Calculated properties

Cs3Bi(AsO4)2 (No. 164) by r2SCAN shifted to the HSE06 gap => zero-frequency electronic refractive index 1.80, high-frequency dielectric constant 3.24, real refractive index (589 nm) 1.83, long-wavelength birefringence 0.006, birefringence (λ = 589 nm) 0.006, Abbe number Vd 34